Simulation summary

PBEsol gives the CoNi2Cu(11-20) surface (space group R-3m) (7.4 Å thick film) a net magnetic moment μ of 0.75 μB per atom.
HSE06 gives the AuInSb(11-20) surface (space group P3m1) (10.1 Å thick film) a theoretical band-gap energy of 0.00 eV.